We ran HISS on a Si3≡Si• dangling bond near the HfSiO4/Si(001) interface (0.6 Å into the Si from interface 1, the upper (001) face of Si against HfSiO4, total charge +1, reaction: Si-H → bare Si + H in a nearby bond) (remark: one path at one site in one model; the same calculation in HSE06 missed its lab check) and found that its ΔETS vs. neutral passivated site and a hole at the Si valence band maximum is 2.19 eV and its relative energy of the final state, referenced to the neutral passivated site and a Si VBM hole is 1.10 eV.